First-principles data

With r2SCAN+U, we obtain for BaSrNiWO6 [P4/nmm] a volume of 12.8 Å³ per atom.
Calculations on Te4O9 [R-3] with HSE06+D3 yield a computed least direct gap of 3.89 eV, a computed band gap with spin-orbit coupling of 3.71 eV, a density of 6.08 g/cm³ and an energy above competing phases of -7 meV/atom. When it is measured, the density is 5.9 g/cm³ (single crystal).
With PBEsol, we obtain for Ir2Nb2Pr [I4/mmm, No. 139] a density of 11.49 g/cm³, an energy above competing phases of 17 meV/atom and a states at Fermi level of 0.62 per eV per atom.
Calculations on AsGaO2 [P6_3/mmc, No. 194] with r²SCAN yield a computed band gap of 0.00 eV.